{"compound": "Sr3Ag4Ga4", "space_group": "Immm", "method": "r2SCAN", "bulk elastic modulus [GPa]": 50}
{"compound": "ZnGa2S4", "space_group": "P-42m", "experiment": "ZnGa2S4 (defect chalcopyrite, I-4): density 3.8 g/cm³ (structure assignment uncertain)", "method": "r2SCAN", "calculated density [g/cc]": 3.81, "energy relative to competing phases [meV/atom]": 9, "cohesive energy E_c [eV/atom]": 3.57}
{"compound": "cubic PbTiO3", "space_group": "Pm-3m", "system": "neutral O vacancy", "method": "r2SCAN", "ΔM_tot per vacancy [μB]": 0.00}
{"compound": "Sr2PdIn3", "space_group": "Cm", "method": "r2SCAN", "cell volume per atom [Å^3/atom]": 28}
{"compound": "Mn2Te3O8", "space_group": "C2/c", "method": "r2SCAN+U", "shear elastic modulus [GPa]": 25, "Young's modulus (Y) [GPa]": 62}
{"compound": "Ga4Sb3As", "space_group": "I-42m", "method": "r2SCAN+rVV10", "cell volume per atom [Å^3/atom]": 27}
{"compound": "Cu4HfTe4 (02-21)", "space_group": "R3m", "method": "r2SCAN+rVV10", "surface energy per unit area [J/m^2]": 0.6}
{"compound": "SrPdAl (100)", "space_group": "Pbcm", "method": "r2SCAN", "surface energy per unit area [J/m^2]": 0.5}